r2SCAN meta-GGA predicts that Al₃ZrHf₅ in P6₃/mcm has an interband ε2 (0.5 eV) of 28, an interband ε2 (0.75 eV) of 18, an interband ε2 (1 eV) of 26, an interband ε2 (1.25 eV) of 27, an interband ε2 (1.5 eV) of 25 and an interband ε2 (2 eV) of 17.

r2SCAN+SOC predicts that BaB2O4 in R-3c has a valence spin splitting of 0.00 meV, a valence spin splitting coefficient α of 0.00 eV Å, a conduction spin splitting of 0.00 meV and a conduction spin splitting coefficient α of 0.00 eV Å.

r2SCAN+SOC gives Ca2Al(SO4)2ClF2·4H2O in I4/m a valence spin splitting of 0.00 meV, a valence spin splitting coefficient α of 0.00 eV Å, a conduction spin splitting of 0.00 meV and a conduction spin splitting coefficient α of 0.00 eV Å.

r2SCAN meta-GGA predicts that GaPd₂Ca in P6₃/mmc has a states at the Fermi level per eV per atom of its element (Ca 3d) of 0.26, a states at the Fermi level per eV per atom of its element (Pd 4d) of 0.16, a states at the Fermi level per eV per atom of its element (Ga 4s) of 0.066 and a states at the Fermi level per eV per atom of its element (Ga 4p) of 0.55.

r2SCAN+rVV10 shifted to the HSE06 gap predicts that Ag₃SbF₈ in C222 has an onset of direct absorption at 1 per μm of 3.33 eV, a calculated onset above band gap of 0.37 eV, an onset of direct absorption at 10 per μm of 5.21 eV, a direct absorption at 589 nm of 0.00 per μm and an efficiency of an ideal solar cell 0.5 μm thick by direct absorption of 2.9 %.

r2SCAN meta-GGA gives AgAl₂O₆P in C2/c a hole mass (at 5° from c) of 5.3 m_e, a hole mass (along b) of 8.7 m_e and a hole mass (at 5° from the normal to the bc plane) of 12 m_e.

r2SCAN+rVV10 gives C₄H₄CdN₆S₄ in C2/c a bulk over shear modulus of 3.31, a longitudinal sound speed of 3.48 km/s, a transverse sound speed of 1.61 km/s, a mean sound speed of 1.82 km/s, a Debye temperature of 227 K and a minimum lattice thermal conductivity of 0.66 W/(m K).

r2SCAN meta-GGA gives ZnMnB in Cmcm an electrons per atom (filled shells, Mn 3d) of 5.8, a band centre from the Fermi level (filled shells, Mn 3d) of -2.78 eV, an electrons per atom (filled shells, Zn 3d) of 9.9, a band centre from the Fermi level (filled shells, Zn 3d) of -7.96 eV, an electrons per atom (filled shells, B 2p) of 2.9 and a band centre from the Fermi level (filled shells, B 2p) of -5.18 eV.

r2SCAN meta-GGA predicts that InMgAgF₆ in P4₂nm has a hole mass (in the ab plane) of 3.0 m_e.

r2SCAN+rVV10 shifted to the HSE06 gap gives C₇H₃ClN₄ in P2₁/c a refractive index at 589 nm (along b) of 1.81, a refractive index at 589 nm (at 3° from a) of 1.91 and a refractive index at 589 nm (nearly perpendicular to the ab plane) of 2.54.

r2SCAN meta-GGA predicts that SnSi₂₃ in Pm3̄n has a formation energy of 0.15 eV/atom.

r2SCAN meta-GGA predicts that SrCu4Al8 in I4/mmm (remark: metallic, and in good metals electrons carry most of the heat) has a bulk over shear modulus of 1.38, a longitudinal sound speed of 6.55 km/s, a transverse sound speed of 3.98 km/s, a mean sound speed of 4.39 km/s, a Debye temperature of 525 K and a minimum lattice thermal conductivity of 1.3 W/(m K).

r2SCAN meta-GGA predicts that AgCu₄Er in F4̄3m has a states at the Fermi level per eV per atom of its element (Er 5d) of 1.09, a states at the Fermi level per eV per atom of its element (Cu 3d) of 0.18 and a states at the Fermi level per eV per atom of its element (Ag 4d) of 0.026.

r2SCAN+rVV10 predicts that ZrAgRbSe₂S in P2₁/m has a formation energy of -1.34 eV/atom.

r2SCAN meta-GGA gives Rh₂RuLa₈ in C2/m a permittivity at 633 nm (ε1) of -5.2 and a permittivity at 633 nm (ε2) of 18.

r2SCAN meta-GGA gives CaAu4In2Al in R-3m an absorption of a small sphere in water (400 to 700 nm) of 12 μm²/μm³ and an absorption of a small sphere in water (700 to 1350 nm) of 3.6 μm²/μm³.